Relaxed structures from a DFT study of Be on Si's site at the perfect screw dislocation in Si (Fd-3m)

They can include metastable forms and reference structures, such as a clean host or a free molecule. Learned potentials proposed many of the starting structures, and made any amorphous part.

The defect in the dipole's cell (BeSi575, charge +2), relaxed in r2SCAN:
576
Lattice="20.3435 -18.8596 1.9249 19.8426 18.8596 -1.9245 0 0 15.3992" pbc="T T T"
Si 28.893 9.81 -0.963
Si 13.28 8.97 -0.685
Si 26.659 9.066 -0.744
Si 24.438 5.932 -0.559
Si 13.276 6.613 -0.623
Si 15.502 9.771 -0.555
Si 24.413 13.003 -0.583
Si 17.762 5.876 -0.466
Si 19.983 6.677 -0.46
Si 19.974 9.035 -0.502
Si 22.199 9.831 -0.546
Si 15.501 12.131 -0.519
Si 22.191 12.193 -0.491
Si 17.721 12.93 -0.451
Si 17.79 3.52 -0.323
Si 17.703 15.287 -0.316
Si 19.914 16.099 -0.299
Si 15.729 0.365 -0.027
Si 39.064 0.385 0.003
Si 19.855 18.454 -0.049
Si 13.563 -0.448 0.05
Si 5.596 0.443 0.079
Si 28.804 0.539 0.247
Si 24.645 -3.481 0.418
Si 13.498 -2.809 0.363
Si 5.486 2.789 0.361
Si 34.524 3.466 0.38
Si 32.308 2.641 0.501
Si 11.313 -3.701 0.646
Si 26.849 -2.63 0.569
Si 7.715 3.517 0.612
Si 11.304 -6.021 0.718
Si 7.707 5.893 0.71
Si 30.022 6.665 0.837
Si 29.126 -8.986 0.95
Si 29.116 -6.601 0.889
Si 30.024 9.023 0.916
Si 9.053 -6.691 1.04
Si 9.917 9.035 0.981
Si 9.919 6.666 1.057
Si 31.352 -5.887 1.197
Si 27.762 3.675 1.219
Si 27.773 5.992 1.154
Si 12.157 9.768 1.196
Si 25.548 9.839 1.229
Si 31.339 -3.516 1.295
Si 14.406 5.847 1.346
Si 25.545 12.205 1.294
Si 6.762 -2.665 1.376
Si 12.198 2.684 1.352
Si 16.63 6.643 1.436
Si 23.331 6.685 1.393
Si 16.624 9.002 1.386
Si 23.323 9.047 1.365
Si 18.846 9.801 1.423
Si 14.376 12.914 1.394
Si 4.545 -3.491 1.496
Si 33.575 -2.799 1.537
Si 25.562 2.806 1.465
Si 14.42 3.487 1.493
Si 21.105 5.897 1.472
Si 18.838 12.159 1.469
Si 21.058 12.96 1.456
Si 10.281 -0.547 1.605
Si 18.915 2.735 1.634
Si 21.129 3.541 1.606
Si 21.031 15.317 1.6
Si 33.477 -0.454 1.806
Si 23.382 -0.347 1.915
Si 2.199 0.417 1.902
Si 12.399 0.358 1.886
Si 18.984 0.383 1.905
Si 35.701 0.359 1.903
Si 25.554 0.494 1.905
Si 16.775 -0.429 1.955
Si 6.675 -0.338 2.026
Si 19.161 -16.12 2.179
Si 21.37 -15.301 2.201
Si 21.293 -3.523 2.224
Si 16.826 -2.783 2.191
Si 21.351 -12.943 2.337
Si 19.091 -6.691 2.347
Si 14.613 -3.586 2.294
Si 23.504 -2.689 2.281
Si 35.657 2.703 2.261
Si 4.361 3.58 2.286
Si 16.882 -12.219 2.372
Si 23.568 -12.135 2.415
Si 16.877 -9.858 2.428
Si 19.098 -9.05 2.388
Si 14.628 -5.943 2.424
Si 21.311 -5.88 2.362
Si 14.66 -13.029 2.463
Si 23.567 -9.774 2.451
Si 25.787 -6.594 2.534
Si 10.15 -2.773 2.512
Si 31.154 3.466 2.535
Si 12.414 -9.092 2.621
Si 25.785 -8.958 2.595
Si 12.414 -6.744 2.631
Si 27.983 -3.307 2.672
Si 28.774 0.491 2.725
Si 8.81 2.874 2.658
Si 31.155 5.83 2.688
Si 27.989 -5.745 2.76
Si 8.707 0.567 2.932
Si 28.893 9.818 2.894
Si 7.934 -5.872 3.031
Si 28.919 2.799 3.036
Si 11.053 5.859 3.047
Si 32.502 -6.74 3.116
Si 26.668 6.696 3.139
Si 26.663 9.057 3.134
Si 7.943 -3.501 3.154
Si 30.25 -2.737 3.244
Si 11.056 3.49 3.186
Si 13.279 6.638 3.231
Si 13.273 9.001 3.168
Si 24.451 5.897 3.317
Si 19.971 9.028 3.346
Si 15.501 9.78 3.296
Si 22.195 9.823 3.302
Si 15.495 12.139 3.33
Si 24.41 12.992 3.256
Si 24.472 3.528 3.425
Si 17.755 5.868 3.382
Si 19.977 6.669 3.387
Si 22.189 12.185 3.356
Si 17.715 12.938 3.401
Si 34.709 -3.589 3.451
Si 36.923 -2.787 3.547
Si 3.396 -2.72 3.477
Si 15.56 2.7 3.473
Si 17.777 3.509 3.522
Si 17.694 15.296 3.537
Be 26.838 -0.27 3.557
Si 22.247 2.755 3.551
Si 19.906 16.104 3.557
Si 3.243 -0.379 3.818
Si 36.878 -0.432 3.78
Si 15.6 0.356 3.832
Si 22.288 0.405 3.819
Si 39.083 0.382 3.828
Si 19.835 18.456 3.826
Si 13.373 -0.456 3.933
Si 20.097 -0.405 3.857
Si 5.406 0.439 3.897
Si 32.513 0.359 3.853
Si 22.496 -16.091 4.101
Si 18.031 -15.344 4.134
Si 17.944 -3.569 4.131
Si 20.155 -2.756 4.114
Si 30.387 -0.513 4.105
Si 13.483 -2.802 4.212
Si 5.471 2.799 4.212
Si 34.518 3.486 4.243
Si 18.01 -12.985 4.278
Si 24.687 -12.924 4.341
Si 20.23 -12.174 4.27
Si 20.223 -9.814 4.315
Si 15.751 -6.726 4.337
Si 22.438 -6.64 4.314
Si 17.968 -5.925 4.264
Si 24.644 -3.45 4.283
Si 13.539 -12.248 4.43
Si 15.755 -9.085 4.367
Si 22.446 -9.004 4.362
Si 24.664 -5.828 4.423
Si 32.301 2.677 4.381
Si 26.909 -12.138 4.514
Si 13.538 -9.894 4.501
Si 26.907 -9.781 4.53
Si 11.252 -3.529 4.46
Si 7.655 3.691 4.498
Si 11.262 -5.905 4.554
Si 26.816 -2.528 4.56
Si 7.666 6.011 4.575
Si 29.133 -6.649 4.706
Si 30.016 6.625 4.675
Si 29.132 -9.017 4.774
Si 9.922 9.041 4.829
Si 30.015 8.993 4.758
Si 9.047 -6.676 4.899
Si 9.917 6.679 4.899
Si 31.393 -6.011 5.027
Si 27.802 5.834 5.009
Si 31.406 -3.693 5.1
Si 27.83 3.443 5.076
Si 12.155 9.781 5.072
Si 25.534 9.859 5.075
Si 25.53 12.215 5.147
Si 6.772 -2.697 5.196
Si 12.208 2.654 5.23
Si 14.404 5.835 5.192
Si 23.323 6.68 5.237
Si 16.623 9 5.234
Si 23.319 9.045 5.212
Si 4.551 -3.508 5.334
Si 25.638 2.599 5.276
Si 14.428 3.47 5.347
Si 21.098 5.896 5.321
Si 16.628 6.638 5.285
Si 18.848 9.8 5.271
Si 18.843 12.16 5.315
Si 14.378 12.914 5.252
Si 21.065 12.964 5.303
Si 33.594 -2.811 5.38
Si 21.042 15.323 5.445
Si 8.687 0.536 5.454
Si 18.905 2.733 5.48
Si 21.119 3.54 5.45
Si 25.706 0.144 5.584
Si 33.668 -0.453 5.692
Si 6.57 -0.372 5.731
Si 18.965 0.38 5.731
Si 16.773 -0.434 5.76
Si 23.432 -0.42 5.755
Si 2.197 0.415 5.801
Si 35.831 0.358 5.763
Si 12.293 0.327 5.879
Si 19.166 -16.125 6.023
Si 21.376 -15.313 6.046
Si 16.817 -2.787 6.032
Si 14.605 -3.595 6.139
Si 21.254 -3.551 6.08
Si 23.461 -2.755 6.149
Si 35.676 2.699 6.104
Si 4.357 3.577 6.142
Si 21.353 -12.955 6.184
Si 16.882 -12.215 6.225
Si 19.094 -9.055 6.24
Si 19.08 -6.701 6.2
Si 21.297 -5.9 6.218
Si 14.663 -13.018 6.324
Si 23.571 -12.15 6.263
Si 16.874 -9.857 6.28
Si 23.562 -9.793 6.299
Si 14.624 -5.953 6.265
Si 12.402 -9.102 6.443
Si 25.788 -9.011 6.436
Si 12.401 -6.741 6.433
Si 25.781 -6.647 6.379
Si 8.817 2.76 6.365
Si 31.123 3.466 6.422
Si 28.012 -3.506 6.468
Si 10.159 -2.882 6.505
Si 31.135 5.834 6.548
Si 28.005 -5.874 6.58
Si 30.36 -0.576 6.635
Si 28.889 9.799 6.734
Si 10.26 -0.576 6.783
Si 7.916 -5.868 6.889
Si 30.262 -2.877 6.945
Si 11.036 5.855 6.89
Si 26.663 6.69 6.93
Si 32.498 -6.724 7.01
Si 7.912 -3.501 7.032
Si 11.024 3.485 7.008
Si 13.279 8.969 7.012
Si 26.657 9.046 6.95
Si 28.913 2.73 7.052
Si 24.465 5.842 7.116
Si 13.274 6.612 7.075
Si 15.5 9.771 7.145
Si 22.199 9.829 7.15
Si 24.413 13.003 7.116
Si 24.491 3.45 7.223
Si 17.761 5.875 7.233
Si 19.982 6.674 7.238
Si 19.973 9.033 7.197
Si 15.5 12.131 7.179
Si 22.191 12.192 7.207
Si 17.72 12.93 7.248
Si 34.708 -3.59 7.306
Si 3.415 -2.722 7.318
Si 15.576 2.707 7.332
Si 36.919 -2.786 7.407
Si 22.249 2.736 7.378
Si 17.788 3.518 7.376
Si 17.703 15.288 7.384
Si 19.913 16.102 7.401
Si 32.391 0.317 7.556
Si 22.282 0.388 7.641
Si 3.373 -0.377 7.676
Si 20.072 -0.415 7.686
Si 26.662 -0.433 7.71
Si 36.878 -0.435 7.681
Si 15.728 0.364 7.673
Si 39.064 0.384 7.703
Si 19.855 18.455 7.652
Si 13.561 -0.448 7.751
Si 5.596 0.443 7.778
Si 22.489 -16.09 7.962
Si 18.04 -15.341 7.979
Si 17.927 -3.568 7.982
Si 20.137 -2.763 7.967
Si 28.774 0.509 7.967
Si 18.014 -12.986 8.126
Si 20.23 -12.18 8.116
Si 17.957 -5.926 8.116
Si 24.638 -3.517 8.122
Si 13.496 -2.81 8.063
Si 5.485 2.788 8.06
Si 34.524 3.464 8.082
Si 24.688 -12.926 8.201
Si 20.219 -9.824 8.164
Si 15.747 -9.087 8.218
Si 22.44 -9.022 8.211
Si 15.738 -6.727 8.189
Si 22.429 -6.667 8.163
Si 32.308 2.64 8.205
Si 13.523 -12.239 8.284
Si 13.521 -9.874 8.35
Si 24.651 -5.871 8.267
Si 11.311 -3.705 8.345
Si 26.868 -2.727 8.312
Si 7.715 3.515 8.312
Si 26.902 -12.125 8.413
Si 26.905 -9.774 8.41
Si 11.301 -6.026 8.417
Si 7.706 5.89 8.411
Si 30.017 6.659 8.536
Si 29.141 -9.032 8.633
Si 29.142 -6.67 8.567
Si 30.021 9.018 8.616
Si 9.05 -6.699 8.738
Si 9.921 9.023 8.686
Si 9.921 6.659 8.758
Si 31.359 -5.901 8.893
Si 27.757 3.666 8.918
Si 27.766 5.985 8.854
Si 12.158 9.762 8.897
Si 25.55 9.832 8.921
Si 31.354 -3.527 8.987
Si 14.404 5.848 9.046
Si 23.329 9.026 9.044
Si 25.545 12.2 8.99
Si 6.762 -2.664 9.075
Si 12.196 2.687 9.054
Si 16.628 6.644 9.134
Si 23.343 6.654 9.062
Si 16.622 9.003 9.086
Si 18.845 9.801 9.122
Si 14.378 12.911 9.094
Si 4.545 -3.491 9.195
Si 33.584 -2.805 9.232
Si 25.576 2.76 9.201
Si 14.42 3.488 9.192
Si 21.111 5.887 9.163
Si 18.837 12.159 9.169
Si 21.056 12.961 9.153
Si 10.28 -0.547 9.305
Si 18.919 2.73 9.328
Si 21.138 3.53 9.297
Si 21.03 15.318 9.3
Si 33.478 -0.459 9.504
Si 25.502 0.409 9.539
Si 23.335 -0.397 9.622
Si 2.199 0.417 9.602
Si 12.398 0.361 9.586
Si 18.983 0.379 9.605
Si 35.701 0.356 9.602
Si 16.774 -0.431 9.655
Si 6.675 -0.337 9.726
Si 19.16 -16.123 9.879
Si 21.368 -15.305 9.9
Si 21.271 -3.544 9.921
Si 16.821 -2.786 9.895
Si 21.347 -12.95 10.037
Si 19.082 -6.701 10.047
Si 14.609 -3.588 9.995
Si 23.483 -2.734 9.979
Si 35.658 2.7 9.961
Si 4.36 3.578 9.987
Si 16.88 -12.223 10.072
Si 23.565 -12.146 10.115
Si 16.872 -9.863 10.128
Si 19.093 -9.059 10.088
Si 14.625 -5.946 10.124
Si 21.3 -5.897 10.063
Si 14.658 -13.031 10.163
Si 23.562 -9.789 10.151
Si 25.786 -6.631 10.235
Si 10.15 -2.773 10.211
Si 31.155 3.472 10.243
Si 12.412 -9.096 10.32
Si 25.781 -8.984 10.293
Si 12.411 -6.746 10.331
Si 28.041 -3.513 10.334
Si 28.025 -5.873 10.436
Si 8.809 2.874 10.359
Si 31.154 5.837 10.39
Si 28.802 0.546 10.494
Si 8.707 0.567 10.633
Si 28.894 9.823 10.592
Si 7.934 -5.874 10.728
Si 32.505 -6.747 10.816
Si 28.908 2.852 10.763
Si 11.05 5.864 10.755
Si 26.667 6.707 10.837
Si 26.664 9.064 10.831
Si 7.943 -3.503 10.852
Si 30.253 -2.782 10.935
Si 11.055 3.494 10.89
Si 13.279 6.638 10.933
Si 13.272 9.001 10.871
Si 24.444 5.916 11.004
Si 19.973 9.025 11.041
Si 15.5 9.78 10.997
Si 22.199 9.817 10.985
Si 15.493 12.139 11.032
Si 22.191 12.179 11.046
Si 24.411 12.99 10.952
Si 24.46 3.563 11.121
Si 17.757 5.867 11.078
Si 19.982 6.666 11.08
Si 17.714 12.937 11.102
Si 34.711 -3.592 11.152
Si 36.924 -2.788 11.247
Si 3.395 -2.72 11.176
Si 15.562 2.701 11.171
Si 22.248 2.759 11.249
Si 17.781 3.509 11.217
Si 17.692 15.296 11.24
Si 19.905 16.104 11.257
Si 26.77 -0.349 11.416
Si 3.243 -0.378 11.519
Si 36.879 -0.433 11.48
Si 15.602 0.357 11.533
Si 22.289 0.411 11.531
Si 32.502 0.351 11.547
Si 39.084 0.382 11.528
Si 19.836 18.457 11.527
Si 13.374 -0.454 11.633
Si 20.098 -0.404 11.558
Si 5.406 0.439 11.597
Si 22.495 -16.092 11.801
Si 18.031 -15.347 11.834
Si 17.946 -3.568 11.832
Si 20.158 -2.755 11.816
Si 30.385 -0.557 11.822
Si 13.483 -2.8 11.913
Si 5.472 2.799 11.913
Si 34.52 3.483 11.942
Si 18.008 -12.989 11.978
Si 24.686 -12.928 12.042
Si 20.227 -12.179 11.97
Si 20.22 -9.82 12.015
Si 15.751 -6.726 12.037
Si 22.435 -6.655 12.012
Si 17.969 -5.924 11.965
Si 24.635 -3.487 11.965
Si 13.539 -12.247 12.13
Si 15.755 -9.085 12.067
Si 22.441 -9.014 12.061
Si 24.657 -5.847 12.114
Si 26.853 -2.662 12.099
Si 32.301 2.674 12.082
Si 26.908 -12.144 12.216
Si 13.538 -9.893 12.202
Si 26.907 -9.789 12.234
Si 11.252 -3.527 12.16
Si 7.655 3.692 12.2
Si 11.263 -5.902 12.254
Si 7.666 6.013 12.279
Si 29.143 -6.681 12.425
Si 30.023 6.647 12.377
Si 29.135 -9.037 12.486
Si 30.021 9.01 12.459
Si 9.916 9.053 12.549
Si 9.048 -6.673 12.598
Si 9.913 6.688 12.611
Si 31.398 -6.023 12.729
Si 27.807 5.878 12.717
Si 31.41 -3.705 12.805
Si 27.817 3.507 12.803
Si 12.154 9.782 12.776
Si 25.534 9.865 12.774
Si 25.531 12.219 12.846
Si 6.772 -2.698 12.895
Si 12.209 2.656 12.93
Si 14.406 5.836 12.893
Si 23.316 6.707 12.929
Si 16.626 8.999 12.933
Si 23.314 9.061 12.905
Si 4.552 -3.51 13.032
Si 25.582 2.784 13.048
Si 14.431 3.471 13.046
Si 21.098 5.903 13.017
Si 16.631 6.638 12.984
Si 18.851 9.798 12.969
Si 18.844 12.159 13.014
Si 14.376 12.915 12.955
Si 21.067 12.958 12.999
Si 33.595 -2.814 13.081
Si 21.118 3.547 13.15
Si 21.043 15.319 13.143
Si 8.687 0.536 13.154
Si 18.905 2.737 13.177
Si 33.665 -0.454 13.387
Si 6.57 -0.373 13.431
Si 18.97 0.385 13.433
Si 25.687 0.448 13.356
Si 16.777 -0.431 13.46
Si 23.463 -0.369 13.459
Si 2.197 0.416 13.501
Si 35.83 0.358 13.46
Si 12.294 0.329 13.579
Si 19.168 -16.125 13.724
Si 21.377 -15.312 13.746
Si 16.823 -2.783 13.734
Si 14.61 -3.591 13.839
Si 21.288 -3.524 13.774
Si 23.503 -2.708 13.832
Si 35.678 2.699 13.803
Si 4.358 3.581 13.843
Si 21.354 -12.954 13.885
Si 16.884 -12.213 13.925
Si 19.099 -9.048 13.94
Si 19.092 -6.689 13.9
Si 21.311 -5.881 13.914
Si 14.664 -13.018 14.023
Si 23.572 -12.148 13.964
Si 16.878 -9.853 13.98
Si 23.564 -9.791 14
Si 14.629 -5.948 13.965
Si 12.408 -9.092 14.143
Si 25.789 -9.004 14.136
Si 12.405 -6.734 14.133
Si 25.783 -6.642 14.078
Si 8.818 2.76 14.065
Si 31.13 3.48 14.117
Si 27.999 -3.48 14.15
Si 10.16 -2.881 14.204
Si 31.141 5.847 14.247
Si 28.002 -5.845 14.273
Si 30.365 -0.58 14.328
Si 10.261 -0.574 14.483
Si 7.917 -5.865 14.588
Si 30.255 -2.88 14.642
Si 11.037 5.855 14.592
Si 26.66 6.718 14.642
Si 32.495 -6.724 14.718
Si 7.913 -3.499 14.732
Si 28.924 2.755 14.745
Si 11.025 3.485 14.709
Si 34.703 -3.59 15.011
Si 3.416 -2.723 15.017
Si 15.578 2.709 15.031
Si 24.446 3.586 14.954
Si 36.915 -2.785 15.11
Si 22.239 2.767 15.088
Si 32.393 0.318 15.253
Si 22.298 0.416 15.341
Si 3.373 -0.378 15.376
Si 20.087 -0.397 15.387
Si 36.876 -0.433 15.379
Si 26.654 -0.316 15.417
Si 22.491 -16.088 15.662
Si 18.042 -15.339 15.679
Si 17.945 -3.558 15.68
Si 20.159 -2.747 15.664
Si 18.016 -12.983 15.826
Si 20.233 -12.174 15.816
Si 17.966 -5.917 15.814
Si 24.689 -12.921 15.902
Si 20.225 -9.817 15.863
Si 15.753 -9.08 15.918
Si 22.445 -9.009 15.909
Si 15.746 -6.72 15.888
Si 22.439 -6.651 15.861
Si 13.528 -12.231 15.983
Si 13.526 -9.867 16.05
Si 24.659 -5.84 15.959
Si 26.903 -12.115 16.115
Si 26.904 -9.761 16.112
